First-principles data

Task: estimate the r2SCAN+rVV10 result for the (102) surface of Ti2Cu3 (space group P4/nmm).
Answer: surface energy per unit area 2.61 J/m^2

Q: What does Boltzmann equation in r2SCAN+U give for monoclinic Cu2Nd4O7 (space group C2/m)?
A: The relative contribution of phonon coherences to the lattice thermal conductivity at 300 K (BTE, r2SCAN+U) is 18.38 %, the lattice thermal conductivity anisotropy κ_max/κ_min at 300 K (r2SCAN+U, BTE) is 2.33, the r2SCAN+U BTE phonon thermal conductivity κph in the direction of poorest heat conduction at 300 K is 1.42 W/(m K), the average phonon linewidth-to-frequency ratio at 300 K from the Boltzmann transport equation with r2SCAN+U is 6.24 % and the average lattice thermal conductivity at 300 K (r2SCAN+U) is 2.54 W/(m K).